Compound  Symmetry  System  Functional  Remark  E_form [eV/atom]  observed
ZnSn2PbTe4  P4mm  -  SOGGA  -  -0.21  -
Ba2RhZnSe6  Fm-3m  -  SOGGA11  doubtful  -0.69  -
Ni5CoO8  F-43m  -  r2SCAN meta-GGA  -  -1.10  -
Mg4Pd2Y3  C2/m  -  GGA-PBEsol  -  -0.42  -
PbSrOSe2  Pnma  -  MACE-MPA-0 (machine-learned potential)  -  -1.26  -
rutile-type RuO2  -  -  WC  doubtful: it includes the strain energy of another functional's geometry  -1.12  formation enthalpy = -72.8 kcal/mol (298 K)
Ge2H6Zn  P2_1/c  -  HSE06 hybrid DFT  doubtful: it includes the strain energy of another functional's geometry  0.17  -
Fe4CuAl5  P4/mmm  -  WC  doubtful: it includes the strain energy of another functional's geometry  -0.34  -
Ta8V  I4/mmm  -  PET-OMAD-S (machine-learned potential)  -  0.02  -
YLuFe2In4  Amm2  -  r2SCAN meta-GGA  -  -0.22  -
MnW5  Cmmm  spins ferromagnetic  optB86b-vdW  doubtful: it includes the strain energy of another functional's geometry  0.09  -
In3Ti5  Cmmm  -  PET-MAD-S 1.6 (machine-learned potential)  -  -0.19  -
MgAu2F12  P-4m2  -  SevenNet-l3i5+D3(BJ) (machine-learned potential)  doubtful: it relaxed to a cell whose proportions differ from the given one's by over 8%  -1.28  -
ScF3  P6_3/mmc  -  SevenNet-0 (machine-learned potential)  -  -3.65  ScF3 (Pm-3m): formation enthalpy = -396 kcal/mol, or -4.293 eV/atom (298 K)
Y4CoNi3Ga8  Cm  -  GGA-PBEsol  -  -0.67  -
Fe3Ti2Sc  P4/mmm  -  r2SCAN meta-GGA  doubtful: it includes the strain energy of another functional's geometry  -0.08  -
Ni2RuAlC  P4/mmm  -  HSE06 hybrid DFT  -  -0.28  -
BiLi2RbCs3As  P3m1  -  r2SCAN meta-GGA  -  -0.48  -
Fe2HfYCGe2  Cm  -  r2SCAN meta-GGA  -  -0.46  -
SnCdMg3O6  R3m  -  DFT-LDA  doubtful: it includes the strain energy of another functional's geometry  -2.09  -
MoTiNb2Se8  Pmm2  -  rev-vdW-DF2  -  -0.83  -
MnFe2Pt  I-4m2  -  GGA-PBEsol  not the ground state  -0.02  -
TaCu3S3Te  R3m  -  SCAN  doubtful: it includes the strain energy of another functional's geometry  -0.62  -
CH4As2Te  P2_1/c  -  rVV10  -  0.50  -
SnCd2S3  P-3m1  -  PET-MAD-S 1.6 (machine-learned potential)  -  -0.64  -
Pd2UGe2  I4/mmm  -  BEEF-vdW  not the ground state  -0.47  -
Fe2GaC  P63/mmc  -  MS1  not the ground state  0.07  -
CsAgAu2Se2  C2/c  -  SevenNet-l3i5 (machine-learned potential)  -  -0.48  -
CsMg2Cd2As3  Pmmm  -  rSCAN  doubtful: it includes the strain energy of another functional's geometry  -0.59  -
CrMgSi4O10  P4/ncc  -  GGA-PBEsol  -  -2.62  -
CuFeHf4P2  Pm  -  GGA-PBEsol  -  -0.88  -
Co2Pt3Ni3  Pm  -  r2SCAN+rVV10  doubtful: it includes the strain energy of another functional's geometry  -0.10  -